First-principles data

r2SCAN+U run on LaNiB3O7 (Cmme), at a temperature of 600 K finished: lattice thermal conductivity within one 100 nm grain (a) = 5.3 W/(m K), lattice thermal conductivity within one 100 nm grain (b) = 5.7 W/(m K), lattice thermal conductivity within one 100 nm grain (c) = 3.8 W/(m K)
r2SCAN run on silver zinc aluminum fluoride (AgZnAlF6) (P-31c), at a temperature of 300 K finished: lattice thermal conductivity within one 100 nm grain (a) = 1.8 W/(m K), lattice thermal conductivity within one 100 nm grain (b) = 1.8 W/(m K), lattice thermal conductivity within one 100 nm grain (c) = 0.88 W/(m K)
r2SCAN run on praseodymium holmium sulfide (PrHo3S6) (P21/m), at a temperature of 300 K finished: lattice thermal conductivity within one 100 nm grain (a) = 1.6 W/(m K), lattice thermal conductivity within one 100 nm grain (b) = 3.2 W/(m K), lattice thermal conductivity within one 100 nm grain (c) = 2.1 W/(m K)
r2SCAN+rVV10 run on AgInSiSe4 (I-4), at 300 K finished: lattice thermal conductivity within one 100 nm grain (a) = 1.2 W/(m K), lattice thermal conductivity within one 100 nm grain (b) = 1.2 W/(m K), lattice thermal conductivity within one 100 nm grain (c) = 1.1 W/(m K)
r2SCAN run on calcium yttrium zirconium oxide (CaY2ZrO6) (R3), at a temperature of 600 K finished: lattice thermal conductivity within one 100 nm grain (a) = 3.4 W/(m K), lattice thermal conductivity within one 100 nm grain (b) = 3.4 W/(m K), lattice thermal conductivity within one 100 nm grain (c) = 2.9 W/(m K)
r2SCAN run on manganese hafnium sulfide (Mn2Hf3S8) (C2/m), at a temperature of 600 K finished: lattice thermal conductivity within one 100 nm grain (a) = 0.93 W/(m K), lattice thermal conductivity within one 100 nm grain (b) = 1.4 W/(m K), lattice thermal conductivity within one 100 nm grain (c) = 1.5 W/(m K)
r2SCAN run on BaHo2O4 (Pnma), at 300 K finished: lattice thermal conductivity within one 100 nm grain (a) = 2.9 W/(m K), lattice thermal conductivity within one 100 nm grain (b) = 7.1 W/(m K), lattice thermal conductivity within one 100 nm grain (c) = 2.5 W/(m K)
r2SCAN run on magnesium scandium tin oxide (MgSc2SnO6) (R3), at a temperature of 300 K finished: lattice thermal conductivity within one 100 nm grain (a) = 6.0 W/(m K), lattice thermal conductivity within one 100 nm grain (b) = 6.0 W/(m K), lattice thermal conductivity within one 100 nm grain (c) = 5.6 W/(m K)